When SrCaTa2O6 (Imm2) is calculated with SevenNet-l3i5 (machine-learned potential), the lowest zone-center optical phonon frequency (negative if imaginary) is 39.24 cm-1. We ran DFT (LDA) on a 2D sheet of WS2 and found that its lowest zone-center optical phonon frequency (negative if imaginary) is 299.3 cm-1.